Calculated properties

| Crystal | Symmetry | Theory | Result |
|---|---|---|---|
| monoclinic Si7As5 | P2/m | r²SCAN | bulk modulus B 34 GPa |
| orthorhombic copper titanate | Imm2 | r2SCAN+U | E_form -2.22 eV per atom |